DFT results

Hg2BeTe3 (No. 36) | r2SCAN + SOC (remark: The undoped crystal's own electrons and holes change the coefficient by 10 μV/K or more up to 10¹⁸ per cm³ at 900 K, and the second set's often at heavier doping and lower temperature too. Those values hang on the gap, and on giving electrons and holes the same relaxation time. r2SCAN usually makes a gap too narrow. HSE06 gives these bands a gap of 0.93 eV) | intrinsic σ/τ along the a axis at 300 K: 8.9e-06 ×10¹⁸ per Ω m s | intrinsic σ/τ along the a axis at 600 K: 0.0076 ×10¹⁸ per Ω m s | intrinsic σ/τ along the a axis at 900 K: 0.095 ×10¹⁸ per Ω m s | b-axis electrical conductivity per relaxation time σ/τ of the undoped material at 300 K: 7.9e-06 ×10¹⁸ per Ω m s | b-axis electrical conductivity per relaxation time σ/τ of the undoped material at 600 K: 0.0072 ×10¹⁸ per Ω m s | b-axis electrical conductivity per relaxation time σ/τ of the undoped material at 900 K: 0.094 ×10¹⁸ per Ω m s
HgSnS (No. 63) | r2SCAN + SOC (remark: The undoped crystal's own electrons and holes change the coefficient by 10 μV/K or more up to 10²⁰ per cm³ at 300 K, up to 10²⁰ at 600 K and up to 10²⁰ at 900 K, and the second set's often at heavier doping and lower temperature too. Those values, of which some even have their sign reversed, hang on the overlap, and on giving electrons and holes the same relaxation time. r2SCAN can close a real gap. HSE06 gives these bands no gap) | σ/τ (undoped, 300 K): 50 ×10¹⁸ per Ω m s | σ/τ (undoped, 600 K): 54 ×10¹⁸ per Ω m s | σ/τ (undoped, 900 K): 59 ×10¹⁸ per Ω m s